CaF2 [Fm-3m], Na on Ca's site next to Y on Ca's site, charge 0, atom: Na with 8 F at 2.37 to 2.52 Å, part of the defect | HSE06 ΔSCF on r²SCAN geometries (remark: such values missed their lab check, which had only other elements) | ΔEB(Na 1s) relative to Na_Ca (q = -1): 0.51 eV